Simulation summary

r2SCAN+rVV10 gives tetragonal Sn₃SbTe₄ (#139) an interband ε2 (0.5 eV) of 40, an interband ε2 (0.75 eV) of 93, an interband ε2 (1 eV) of 64, an interband ε2 (1.25 eV) of 62, an interband ε2 (1.5 eV) of 56 and an interband ε2 (2 eV) of 30. r2SCAN predicts that tetragonal CuPt₄La₂Sb₃ (#115) has a colour CIELAB (L*) of 74, a colour CIELAB (a*) of 0.00, a colour CIELAB (b*) of 2 and a colour CIELAB (C*) of 2. r2SCAN gives monoclinic PdNi₃TiZrHfAs₄ (#6) a nearest neighbours (Ni–As) of 2.34 Å, a nearest neighbours (Pd–As) of 2.49 Å, a nearest neighbours (Ti–As) of 2.51 Å, a nearest neighbours (Zr–As) of 2.72 Å and a nearest neighbours (Hf–As) of 2.77 Å. r2SCAN gives tetragonal Ag₅La₄Sr (#123) (remark: metallic, and in good metals electrons carry most of the heat) a bulk over shear modulus of 2.64, a longitudinal sound speed of 3.24 km/s, a transverse sound speed of 1.63 km/s, a mean sound speed of 1.83 km/s, a Debye temperature of 179 K and a minimum lattice thermal conductivity of 0.39 W/(m K). r2SCAN predicts that tetragonal Al₃Pt₁₂W (#123) has a shear modulus of 97.4 GPa, a Young's modulus of 259 GPa, a Poisson ratio of 0.33, a density of 18.1 g/cm³, a hydrostatic bulk modulus of 251 GPa and a universal anisotropy index of 0.21. r2SCAN+rVV10 predicts that monoclinic RuY₃I₃ (#11) has a field gradient Vzz (Ru) of -13.1 ×10²¹ V/m², a field gradient's asymmetry (Ru) of 0.42, a quadrupole coupling size (Ru) of 145 MHz and a highest NQR line (Ru) of 42.2 MHz. r2SCAN gives orthorhombic MnSrOS (#36) a field gradient Vzz (S) of -2.91 ×10²¹ V/m², a field gradient's asymmetry (S) of 0.78, a quadrupole coupling size (S) of 4.89 MHz and a highest NQR line (S) of 2.68 MHz. r2SCAN gives NaIn(SeO4)2 (C2/m) a r2SCAN gap without the coupling of 3.26 eV. r2SCAN gives tetragonal ZnCrZr₂ (#123) a nearest neighbours (Zr–Cr) of 2.87 Å and a nearest neighbours (Zr–Zn) of 2.89 Å. r2SCAN predicts that orthorhombic Ga₂Zn₃Ag₇ (#69) has a states at the Fermi level of 0.28 per eV per atom. r2SCAN predicts that monoclinic AgPd₂Sb₂ (#12) has a colour CIELAB (L*) of 83, a colour CIELAB (a*) of 2, a colour CIELAB (b*) of 5 and a colour CIELAB (C*) of 5. r2SCAN predicts that hexagonal Nb₆InTe₃Se₅ (#174) has a resistivity times mean free path along worst axis of 333 ×10⁻¹⁶ Ω m². r2SCAN+U gives trigonal NiSb₂O₆ (nickel(II) antimonate) (#150) a hole mass (in the ab plane) of 8.1 m_e and a hole mass (along c) of 26 m_e. r2SCAN+SOC predicts that monoclinic Ga₂Te₂Se (#9) has a valence spin splitting of 0.00 meV, a valence spin splitting coefficient α of 0.19 eV Å, a conduction spin splitting of 29 meV and a conduction spin splitting coefficient α of 0.56 eV Å. r2SCAN predicts that orthorhombic Ir₃ZrSc₂ (#65) has a reflectance (450 nm) of 39 %, a reflectance (550 nm) of 44 %, a reflectance (633 nm) of 57 % and a reflectance (650 nm) of 59 %. HSE06 gives triclinic PuS₂O₉ (#2) a computed band gap of 3.38 eV. r2SCAN gives orthorhombic MnMgBaS₃ (#63) a mean spins with what they induce (Mn) of 4.89 μB. r2SCAN+rVV10 gives monoclinic Tl₃KRb₂Cl₆ (#12) a hole mass (at 6° from c) of 4.8 m_e, a hole mass (along b) of 5.0 m_e and a hole mass (at 6° from the normal to the bc plane) of 16 m_e. HSE06 gives beta-Li2TiO3 (C2/c) a computed least direct gap of 4.96 eV and a computed band gap with spin-orbit coupling of 4.76 eV. r2SCAN+U predicts that tetragonal RaCuAmO₅B (#100) has a volume of 13.0 Å³ per atom. r2SCAN+U gives BaEr2NiO5 (Immm) a net moment without 4f moments of 0.00 μB per formula unit. r2SCAN gives Sr3HfGe2O9 (P-3m1) an elastic constant (C11) of 349 GPa, an elastic constant (C12) of 106 GPa, an elastic constant (C13) of 100 GPa, an elastic constant (C33) of 343 GPa, an elastic constant (C44) of 117 GPa and an elastic constant (C14) of 9.7 GPa. r2SCAN shifted to the HSE06 gap predicts that tetragonal In₂Ra₃O₆ (#139) has a refractive index at 589 nm (across c) of 2.17 and a refractive index at 589 nm (along c) of 2.10. r2SCAN+rVV10 shifted to the HSE06 gap gives triclinic Rb₃SbH₂ (#2) a refractive index at 589 nm (along a) of 2.20, a refractive index at 589 nm (along c) of 2.34 and a refractive index at 589 nm (perpendicular to the ac plane) of 2.44.